Formula  Symmetry  Case  Functional  Remark  Result
HfPt3S7Se  P3m1  pressure: 4.5 GPa  PBE+D3(BJ)  -  density of states within about 0.4 eV of the Fermi energy 0.129 states/eV per atom
W3MoSi8  C2/m  -  WC  -  density of states within about 0.4 eV of the Fermi energy 0.126 states/eV per atom
HfZr2N3  P-3m1  -  WC  -  density of states within about 0.4 eV of the Fermi energy 0.321 states/eV per atom
MoCu5  R-3c  ε_biax = +3% in the (0001) plane  DFT (PBE)  -  density of states within about 0.4 eV of the Fermi energy 0.796 states/eV per atom
LiZn2O3  C2/c  uniaxially strained by -2.4% along [010], zero transverse strain  r2SCAN+D3(BJ)  doubtful  density of states within about 0.4 eV of the Fermi energy 0.551 states/eV per atom
FeCoPtNi  Pm  -2.25% [100] uniaxial strain  DFT (r2SCAN)  -  density of states within about 0.4 eV of the Fermi energy 0.768 states/eV per atom; spin polarisation near the Fermi level -60.03 %; largest atomic spin magnetic moment 3.055 μ_B
HfWO4  Pmn2_1  -  DFT (PBE)  -  density of states within about 0.4 eV of the Fermi energy 0.347 states/eV per atom
In3Li5O4  C2/m  -  PBE+D3(BJ)  -  density of states within about 0.4 eV of the Fermi energy 0.185 states/eV per atom